Simulation summary

Compound & Symmetry & Functional & Result \\
\hline
orthorhombic Ga5 Ge1 Mo1 Re1 & #65 & r²SCAN & magnetic moment per atom 0.00 μ_B/atom \\
orthorhombic C1 Li1 N1 S1 & #38 & r²SCAN+rVV10 & volume 22.3 Å^3/atom \\